Computed values

[GGA-PBEsol] AgCu4 [P4/mmm], (101) face, film thickness 10.6 Å: average DOS within approximately ±0.2 eV of the Fermi level = 0.325 states/eV per atom
[r²SCAN] Cr5Mn [C2/m]: average DOS within approximately ±0.2 eV of the Fermi level = 0.880 states/eV per atom
[HISS] zirconium [Fm-3m], (110) face, film thickness 7.9 Å: average DOS within approximately ±0.2 eV of the Fermi level = 0.887 states/eV per atom
[r²SCAN] Hf4Se [I-42d]: average DOS within approximately ±0.2 eV of the Fermi level = 0.286 states/eV per atom
[BEEF-vdW] CuIn3 [P21/m], (010) surface, 15.8 Å film: average DOS within approximately ±0.2 eV of the Fermi level = 0.415 states/eV per atom
[LDA] Y4Al2O [I4/mmm], (100) surface, 6.8 Å film: average DOS within approximately ±0.2 eV of the Fermi level = 1.022 states/eV per atom
[GGA-PBEsol] IrRh2Pt [R-3m]: average DOS within approximately ±0.2 eV of the Fermi level = 1.276 states/eV per atom, mean magnitude of the group velocity on the Fermi surface = 4.668 10⁵ m/s
[rMS-RPBEl] RhIn2 [Fm-3m], (111) face, film thickness 10.9 Å: average DOS within approximately ±0.2 eV of the Fermi level = 0.568 states/eV per atom
[LDA] Ag2GaS3 [Cc], (010) face, film thickness 12.0 Å: average DOS within approximately ±0.2 eV of the Fermi level = 0.672 states/eV per atom
[GGA-PBEsol] HfNbCSn [P-3m1], (11-20) face, film thickness 6.5 Å: average DOS within approximately ±0.2 eV of the Fermi level = 0.667 states/eV per atom
[GGA-PBEsol] TiFePt2, (100) film, ~8 Å thick ({110} of the parent tetragonal lattice), outermost Fe replaced by Mn (remark: doubtful): average DOS within approximately ±0.2 eV of the Fermi level = 0.785 states/eV per atom, spin polarization around the Fermi energy = -32.22 %, maximum atom-resolved spin moment = 4.064 μ_B
[r²SCAN+SOC] HfRh6Al5 [Cmmm], (010) surface, 12.6 Å film: average DOS within approximately ±0.2 eV of the Fermi level = 0.413 states/eV per atom
[GGA-PBEsol] SrCaPtAu, (110) film, ca. 8 Å thick, outermost gold exchanged for copper (remark: doubtful): average DOS within approximately ±0.2 eV of the Fermi level = 0.436 states/eV per atom
[r²SCAN+SOC] Ir2PdGa3 [P4/mmm]: average DOS within approximately ±0.2 eV of the Fermi level = 0.225 states/eV per atom
[GGA-PBEsol] Zr3Ga5 [Cmcm], (110) face, film thickness 11.0 Å: average DOS within approximately ±0.2 eV of the Fermi level = 0.651 states/eV per atom
[r²SCAN] Hf6SnC [R-3]: average DOS within approximately ±0.2 eV of the Fermi level = 0.595 states/eV per atom